## thermal ALD of CoSi2 on Si-terminated CoSi2(111) using Co(Me-amd)2 followed by Si3H8, doses: 10 Pa for 2 s then 100 Pa for 10 s, with 5 s purges, Me-amd: N,N'-dimethylacetamidinate
a mean-field microkinetic model on optB88-vdW//rev-vdW-DF2 (worse than guessing on published processes) results
remark: this model missed its lab check; growth from the precursor alone may be false; the precursor already loosens a ligand as it lands; the model has no sink for the precursor's carbon, so any that stays limits growth; unlimited, CVD-like growth from an endless supply of gas, with solid C favoured; the amount may depend on the film's assumed reach
net Co growth per cycle at 400 °C: 62 atoms/nm²
net Si growth per cycle at 400 °C: 120 atoms/nm²

## thermal ALD of CoSi on Co/Si-terminated CoSi(100) from CoCp(CO)2, then SiH3N(CH3)2, doses: 10 Pa for 2 s then 100 Pa for 10 s, with 5 s purges
a mean-field microkinetic model on rev-vdW-DF2 (worse than guessing on published processes) results
remark: this model missed its lab check; growth from the precursor alone may be false; the model has no sink for the precursor's carbon, so any that stays limits growth; no growth of CoSi, with solid C favoured; that may be false, as this functional puts deposition too far uphill; not yet steady
net Co growth per cycle at 300 °C: 0.011 atoms/nm²
net Si growth per cycle at 300 °C: 0.021 atoms/nm²